Calculated properties

Compound & Symmetry & Functional & Remark & Formation energy [eV/atom] \\
\hline
BaPbGe2O6 & P4/mmm & GGA-PBE & doubtful: it includes the strain energy of another functional's geometry & -1.65 \\
BAl2Sb2As & P3m1 & PBE+D4 & - & 0.28 \\